Simulation summary

crystal & system & functional & remark & Arrhenius activation energy of the defect diffusivity (q = +1, 100–400 °C) [eV] & log₁₀(D₀ / cm² s⁻¹) for charge state +1, 100–400 °C \\
\hline
H_i in a-In-Si-Zn-O (In:Si:Zn = 3:1:2) & independent structural model 1 with 145 atoms & HSE06 + transition-state theory with r²SCAN prefactors & a learned potential made the glass; the activation energy is too high, to judge by measurements on In-Ga-Zn oxides & 1.28 & -1.4 \\
H_i in a-In-Ga-Zn-O (In:Ga:Zn = 2:1:1) & independent structural model 3 with 171 atoms & HSE06 (relaxed in HSE06) + transition-state theory with r²SCAN prefactors & a learned potential made the glass; the activation energy is too high, to judge by measurements & 1.28 & -0.6 \\
H interstitial in amorphous In-W-O (In:W = 5:1) & independent structural model 2 with 165 atoms & r²SCAN + transition-state theory & a learned potential made the glass; the activation energy is too high, to judge by measurements on In-Ga-Zn oxides & 1.64 & -1.5 \\
interstitial H in amorphous In-W oxide (In:W = 14:1) & 156-atom sample no. 4 & HSE06 + transition-state theory with r²SCAN prefactors & a learned potential made the glass; the activation energy is too high, to judge by measurements on In-Ga-Zn oxides & 1.00 & -2.4 \\